First-principles data

crystal & symmetry & case & functional & remark & result \\
\hline
amorphous Ta₂O₅ with 4.7 OH groups/nm² & - & surface Ta atom (bonded to 5 O, and to O of the adsorbate; 1.9 Å below the adsorbate-free surface's top heavy atom) beside intact adsorbed MoO2Cl2, adsorbed at a surface density of 0.79 × 10¹⁴ per cm² & r²SCAN on r²SCAN+rVV10 geometries & one small patch, and a learned potential made the glass; the surface is metastable, as it has a lower form & Bader charge on Ta in the ground state 2.94 e; Ta Bader charge (core-hole state, incl. hole charge) 2.83 e \\
alpha-quartz SiO₂ & - & silicon-site cadmium, charge +1, spin 3/2, about C1 symmetry, nucleus: Si with 4 O at 1.59 to 1.66 Å, 3.78 Å from the atom with the most spin & DD-PBE0 on HSE06 geometries & a lower, rearranged state exists & spin-up minus spin-down electron count in the atom's Voronoi cell -0.009 electrons \\
water attack on the SiN_x model cluster SiF₃-N(SiH₃)₂ in the aqueous phase with rupture of the Si–N bond & - & no further explicit solvent waters, etchant at 1 M, associative pathway & DLPNO-CCSD(T)/CBS//B3LYP-D4 plus ωB97M-V/SMD solvation & this method missed its lab check; the change with temperature is unreliable; ωB97M-V's Si-N barriers are far below those from measured etch rates & log10 of the per-bond transition state theory rate in s⁻¹ at 80 °C in pure H2O -6.4; log10 of the per-bond transition state theory rate in s⁻¹ at 160 °C in pure H2O -3.8 \\
the reaction AlClI2* → AlI2* + Cl* on Al-terminated NiAl(100) & - & - & RPBE//rev-vdW-DF2 & this method puts whole depositions too far uphill; an adsorbate has partly split & ΔrE for separately adsorbed species 0.05 eV \\
wurtzite AlN & - & calcium–boron defect pair (Ca(Al)–B(Al)), charge -1, Cs symmetry, local vibrational mode: the 2nd highest of 3 & r2SCAN & may lie within the host's longitudinal optical band & harmonic vibrational frequency 913 1/cm; mode wavenumber in the harmonic approximation (defect B as B-10 rather than B-11) 931 1/cm \\
inward transport of sulfur atoms at the (110)-oriented niobium surface & - & S coverage 1.6 × 10¹⁴ cm⁻², on-surface → subsurface (to 2.15 Å depth), lowest-energy site for each & BEEF-vdW + harmonic transition-state theory on rescaled rev-vdW-DF2 geometries and vibrations & not checked against measurements & log10 k (k in s⁻¹) at 200 °C -18.1; log10 k (k in s⁻¹) at 300 °C -12.8; log10 k (k in s⁻¹) at 400 °C -9.0 \\
a-InGaO (In:Ga = 2:1) & - & H atom (neighbours In at 1.83 Å (which has 4 O); nearest O at 2.41 and 2.62 Å; H at 1.44 Å) at two interstitial H from a split H2 (charge 0; as one H on metal and a hydroxyl; the metals nearest to either H are In at 1.8 Å, Ga at 2.6 Å, In at 2.7 Å, In at 2.7 Å and In at 2.8 Å) & r2SCAN & such values missed their lab check, which had only other elements; a learned potential made the glass & NQCC C_Q for ²H 0.041 MHz; quadrupolar asymmetry 0.33 \\
cubic GaP & - & gallium-site manganese, charge 0, spin 2, about C3v symmetry, nucleus: P with 3 Ga at 2.34 to 2.35 Å and 1 Mn at 2.40 Å, 2.4 Å from the atom with the most spin, mean of 3 alike & HSE06 & the isotropic part lacks core polarization & isotropic component of the phosphorus-31 hyperfine tensor -4.72 MHz; ³¹P anisotropic hyperfine coupling constant b (A∥ = a + 2b) -4.14 MHz \\
TiSi2 & Fddd & S on Si's site near Si on Ti's site, with a the shortest axis and c the longest & RPBE + defect scattering theory & not checked against measurements & orientationally averaged specific residual resistivity (dilute limit) 31.5 μΩ cm per at.% \\
HfZrO₄ & Pc & silicon–lanthanum defect pair (Si(Hf)–La(Zr)), ferroelectric orthorhombic phase with alternating (001) planes of Hf and Zr, q = -1 & r2SCAN & such values missed their lab check & O 1s EB(defective) − EB(pristine) in the initial-state picture for an atom 1.1 Å from the defect centre -0.04 eV; initial-state O 1s BE shift vs. pristine bulk (one atom at 2.1 Å from the defect center, lower-valued of 2 distinct environments there) -0.21 eV; O 1s BE shift vs. defect-free bulk in the initial-state approximation (single atom 2.1 Å from the defect centre, higher-valued of 2 environments at this distance) 0.31 eV; O 1s EB(defective) − EB(pristine) in the initial-state picture for an atom 2.4 Å from the defect centre 0.14 eV; O 1s EB(defective) − EB(pristine) in the initial-state picture for an atom 3.0 Å from the defect centre -0.24 eV; O 1s EB(defective) − EB(pristine) in the initial-state picture for an atom 3.1 Å from the defect centre -0.46 eV \\
bixbyite In₂O₃ & - & hydrogen–fluorine defect pair (Hᵢ–Fᵢ), N↑ − N↓ equivalent to 1 μB at q = +1 and 0 μB at q = 0 & HISS & the host itself traps this carrier about as well; this method missed its lab check & E(1+/0) - E_VBM 0.66 eV; E_CBM - E(1+/0) 2.89 eV \\
SiH₄* dissociation into SiH₃* and H* on Si-terminated NiSi₂(111) with 9.5 preadsorbed Cl atoms per nm² & - & in-plane cell area 1.15 nm² & optB88-vdW//rev-vdW-DF2 & the same calculation in rev-vdW-DF2 missed its lab check on clean surfaces' barriers; the surface itself rearranges; the layer rearranges into a higher form than its reference, and a lower one may exist & intrinsic activation energy of the surface step, from the adsorbed reactant 1.62 eV; reverse barrier height, Eb,rev, from products at infinite separation on the surface 1.09 eV; transition-state energy referenced to the vapour-phase reactant 1.37 eV; ETS(covered) − ETS(clean), both relative to the gas phase 0.74 eV \\